With PBEsol, we obtain for the (10-10) surface of Ti2CrN3 in P-3m1 (10.3 Å film) an electronic density of states near the Fermi level (within about 0.2 eV) of 0.430 states/eV per atom and a spin polarization ratio near the Fermi energy of 12.98 %. Calculations on a (110) film of NiAl (about 14 Å thick, with Fe for the outermost Al) with LDA yield an electronic density of states near the Fermi level (within about 0.2 eV) of 0.703 states/eV per atom, a spin polarization ratio near the Fermi energy of -40.10 % and a largest local magnetic moment (spin contribution) of 2.928 μB. Calculations on the (100) face of tetragonal GaIn2NSb2 in I-4m2 (8.2 Å thick film) with PBE+D3 yield an electronic density of states near the Fermi level (within about 0.2 eV) of 0.173 states/eV per atom. Calculations on the (001) surface of IrPt4 in I4/m (7.9 Å film) with PW91 yield an electronic density of states near the Fermi level (within about 0.2 eV) of 1.576 states/eV per atom.